Calculated properties

With DFT (r2SCAN), we obtain for SrMnAl4 in Pmma a magnitude of e²qQ/h at the Mn site of 18.2 MHz and a highest Mn NQR frequency of 4.87 MHz.

With DFT (r2SCAN), we obtain for Ca2LaAg4 in Immm a magnitude of e²qQ/h at the La site of 12.2 MHz and a highest La NQR frequency of 2.38 MHz.